Within BEEF-vdW on rescaled rev-vdW-DF2 geometries, interstitially dissolved B in the subsurface region of RhAl(110) terminated by Al and Rh (1.3 B atoms/nm², lowest-energy site 2.15–4.3 Å below the surface) (remark: the same calculation in rev-vdW-DF2 missed its lab check on pure metals) is found to have an absorption energy of B relative to BH₃(g) − 3/2 H₂(g) (negative = exothermic) of 2.31 eV and a relative energy vs. surface B of 2.40 eV.

Within rev-vdW-DF2, the reaction MoO₂(acac)2* → MoO(acac)2* + O* on Mo(110) precovered with 4.6 H per nm² (1.75 nm² cell, acac: acetylacetonate) (remark: this method missed its lab check on clean surfaces' barriers; an adsorbed state may be short-lived) is found to have an energy barrier for the surface reaction from the adsorbed initial state of 0.25 eV.

An O atom (bonded to 2 In and 2 Ga; to 1 In and 2 Ga without the defect; 2.00 Å from the defect) at an O vacancy with one H 3.6 Å away (charge -1; as H on metal; the missing O was bonded to 1 In and 2 Ga; the metals nearest to the vacant site are In at 1.5 Å, Ga at 1.7 Å, In at 2.5 Å, Ga at 3.0 Å and Ga at 3.3 Å) in amorphous In-Ga-O with In:Ga = 1:2 was studied in r²SCAN (remark: such values missed their lab check; a learned potential made the glass; metals trap two of the electrons, and in HSE06 such forms are almost never as stable as charge +1), where its ¹⁷O quadrupolar coupling constant C_Q equals -2.92 MHz and its electric field gradient asymmetry parameter equals 0.84.

Within r²SCAN+rVV10, the clean GaN(101̄0) surface with an adsorbed Zn_6 cluster (without surface reaction) (remark: this method missed its lab check; a larger cell may hold a lower, longer shape) is found to have an energy of the heaped or upright form relative to the flat-lying form of 0.48 eV.

a single interstitial Rh atom in a-Sc₂O₃ (defect charge +1, ensemble average over cells) was studied in r²SCAN (remark: a learned potential made the glass), where its q_Bader(Rh) at the migration saddle equals 0.48 e, its total spin magnetic moment at the top of the migration barrier equals 0.0 Bohr magnetons, its minimum Rh–neighbour separation at the saddle point of the migration path equals 2.04 angstrom and its E_strain of the glass (transition state of migration) equals 2.24 eV.

Within HSE06 on r²SCAN geometries, a Zn atom (bonded to 5 O; 3.79 Å from the defect) at an O vacancy holding one H (charge +1; as H on metal; the missing O was bonded to 3 In and 1 Ga; nearest metals Ga at 1.9 Å, In at 2.2 Å, In at 2.3 Å, In at 2.7 Å and Zn at 3.0 Å) in a-InGaZnO (In:Ga:Zn = 3:1:2) (remark: such values missed their lab check; a learned potential made the glass; the sign means little, as η is near 1) is found to have a C_Q(⁶⁷Zn) of -15.2 MHz.

Within HSE06 on r²SCAN geometries, a struck Si lattice atom in N₂OSi₂ (sinoite, lattice a > b > c, PKA coordinated by 3 N + 1 O, 200 atoms, T = 0 K, launched ≈3° off [100], 59° off the direction to a bonded neighbour, its line missing the N atom 0.9 Å ahead by 1.5 Å, E_PKA = 51.4 eV, one trajectory) (remark: not checked against measurements; run without spin, though a magnetic state lies lower) is found to have a stored energy E_stored of the displacement damage after structural relaxation of 20.59 eV.

Within HSE06, P on Si's site next to Zr on Si's site in α-quartz SiO2 [P3221] (charge 0, spin 1/2, about C1 symmetry, nucleus: Si with 4 O at 1.60 to 1.63 Å, 3.0 Å from the atom with the most spin) (remark: this charge is never the stable one) is found to have a ∫(ρ↑ − ρ↓) dV over the atom's Voronoi cell of 0.004 electrons, a PAW-sphere s spin population of the atom of 0.001 electrons, a p contribution to the site's PAW-sphere spin magnetisation of 0.001 electrons and an integrated d spin density inside the atomic PAW sphere of 0.001 electrons.

Within ωB97X-D3(BJ), the gas-phase protolysis NiCp2 + HBr → NiCpBr + CpH is found to have a Ni–C interatomic distance for the bond that reacts in the first reactant of 2.19 angstrom, a BO_Mayer(Ni–C) of the reacting bond in reactant 1 of 1.87, a Hirshfeld atomic charge on nickel in reactant 1 of 0.23 e, a bond distance d(H–Br) (reactant 2, reacting bond) of 1.42 angstrom and a H–Br Mayer bond order in the second reactant (reacting bond) of 0.99.

Within HSE06, Cu on the La site in A-La₂O₃ (charge -1, spin 1/2, about Cs symmetry, nucleus: La with 7 O at 2.34 to 2.94 Å, 5.01 Å from the atom with the most spin) is found to have a ∫(ρ↑ − ρ↓) dV over the atom's Voronoi cell of 0.003 electrons, a p contribution to the site's PAW-sphere spin magnetisation of 0.001 electrons and an integrated d spin density inside the atomic PAW sphere of 0.001 electrons.

Within PBEsol ΔSCF on r²SCAN+rVV10 geometries, a C atom (in CH3; bonded to 3 H, and to Si of the surface) of reacted AlMe2Cl (split into CH3AlCl (on Ge and Si) and CH3 (on Si)) on uncovered (100) face of Si₀.₅Ge₀.₅, reconstructed into asymmetric dimers with primitive (2×2) periodicity (adsorption density 0.82 nm⁻²) (remark: its lab check passed, but had no case like this; one random arrangement of the alloy; other products may be lower) is found to have a C 1s binding energy (referenced to the vacuum level of the adsorbate-free surface, calibrated to one measured line) of 288.83 eV.

Within r²SCAN+rVV10//rev-vdW-DF2, MoBr₄ adsorbed on Si-terminated Mo₃Si(110) with 17.7 × 10¹⁴ atoms/cm² of predeposited Si (1.35 nm² surface supercell) (remark: the same calculation in rev-vdW-DF2 missed its lab check on clean surfaces; the surface itself rearranges; the search may have missed a lower arrangement of the layer) is found to have an adsorption energy E_ads (negative = bound) of -2.45 eV.

Pb on the Ga site in beta-Ga₂O₃ [No. 12] (Ga site in a shell of 6 O, mean radius 2.00 Å, charge states 0 and -1 with net moments of 1 μB and 0 μB respectively) was studied in HSE06 (remark: one charge is never the lowest (negative U); such energies were too low in their lab check), where its vertical excitation energy from the defect level to the CBM, initial charge state -1 equals 1.95 eV.

Within HSE06, a single oxygen vacancy near the interface between (100)-oriented orthorhombic HfO₂ and the amorphous SiO₂ beneath it (1.9 Å into the amorphous SiO2 from interface 1, total charge +1, reaction: Si-H-Si → Si-Si + H on a nearby anion) (remark: one path at one site in one model; not checked against measurements) is found to have a forward activation energy of 1.61 eV, an E_a,rev of 3.54 eV and a ΔE_rxn of -1.94 eV.

Within transition-state theory on r²SCAN+rVV10, an isolated aluminum adatom on the (100) surface of copper subjected to 1.5% tensile biaxial strain (remark: not checked against measurements; the prefactor is assumed, and may be tenfold off) is found to have an exchange frequency per pathway with a surface atom at 25 °C of 45 s⁻¹, an exchange frequency per pathway with a surface atom at 100 °C of 7900 s⁻¹, an exchange frequency per pathway with a surface atom at 250 °C of 2.8e+06 s⁻¹ and an exchange frequency per pathway with a surface atom at 400 °C of 7.4e+07 s⁻¹.

A complex of an O vacancy and W on the Hf site in monoclinic HfO₂ (charge -1, spin 3/2, on the O site with 3 Hf at a mean 2.08 Å, about C1 symmetry, nucleus: W with 5 O at 2.02 to 2.68 Å, part of the defect and with the most spin) was studied in r²SCAN on HSE06 geometries, where its ∫(ρ↑ − ρ↓) dV over the atom's Voronoi cell equals 2.104 electrons.